Formula; Symmetry; Case; Theory; Result
AuAl2; Fm-3m; Be on Au's site; DFT (r2SCAN); "net Bader charge of beryllium -0.69 e; magnetic moment on the Be atom 0 Bohr magnetons; relaxation volume ΔV_rel -8.9 Å3; minimum Be-Al distance 2.51 Å"
β-Ga2O3; C2/m, No. 12; (Be_Ga–V_O) defect complex, charge +1, on the O site with 3 Ga at 1.84 to 1.94 Å and the Ga site with 4 O at 1.84 to 1.87 Å, atom: Be with 3 O at 1.56 to 1.58 Å, part of the defect; DFT (r2SCAN); Be Bader charge q (ground state) 1.72 e
PtAl2; Fm-3m; Be migration by the vacancy mechanism, on Al's site, paired with a vacancy of Al; DFT (r2SCAN); "QTAIM charge of Be in the ground-state configuration 1.50 e; local magnetic moment on Be in the most stable configuration 0 Bohr magnetons; ground-state relaxation volume -11.0 Å3; closest Be-Pt contact in the lowest-energy structure 2.48 Å; closest Be-Al contact in the lowest-energy structure 2.89 Å"
2H-AlN; -; (Be_Al–Ti_Al) defect complex, charge 0, atom: Be with 4 N at 1.80 to 1.93 Å, part of the defect; DFT (r2SCAN); Be Bader charge q (ground state) 1.70 e
HfB2; P6/mmm; Be migration by the interstitial mechanism; DFT (r2SCAN); "net Bader charge of the Be atom in the transition state 1.24 e; m_Be at the TS 0 Bohr magnetons; transition-state relaxation volume 10.1 Å3; shortest Be-B interatomic distance at the saddle point 1.73 Å; shortest Be-Hf interatomic distance at the saddle point 2.03 Å"
orthorhombic MoN; Pnma, No. 62; Be diffusing interstitially, setting with b shortest and a longest; DFT (r2SCAN); "QTAIM charge of Be in the ground-state configuration 1.61 e; local magnetic moment on Be in the most stable configuration 0 Bohr magnetons; ground-state relaxation volume 6.6 Å3; closest Be-N contact in the lowest-energy structure 1.65 Å"
CoSi2; Fm-3m; Be on Co's site; DFT (r2SCAN); "net Bader charge of beryllium 1.42 e; magnetic moment on the Be atom 0 Bohr magnetons; relaxation volume ΔV_rel -0.6 Å3; minimum Be-Si distance 2.32 Å"